DFT results

Compound & System & Functional & Remark & Binding energy E_b of the oxygen 1s level with respect to the vacuum level of the surface without adsorbates (calibrated to one measured line) [eV] & ΔE_B(O 1s) relative to the substrate line [eV] & ΔBE_initial(O 1s) vs. substrate peak [eV] & O 1s core-level shift from the substrate line (final-state part only) [eV] \\
\hline
(101) face of alpha-cristobalite SiO2 carrying 4.9 hydroxyls per square nanometre as single silanols & O atom (in Cl3HHfLaO2; bonded to Hf and La) of the adsorbed product of the step La-O-H* + HfCl4 → La-O-HfCl3* + HCl (earlier: LaCp3 binds at O-H and loses Cp as CpH, then H2O replaces the grafted group's Cp with OH, releasing CpH (twice)), adsorbed at a surface density of 0.61 × 10¹⁴ per cm² & r²SCAN ΔSCF on r²SCAN+rVV10 geometries & its lab check passed, but had no case like this; the product may have lower forms & 535.42 & -2.55 & -1.24 & -1.31 \\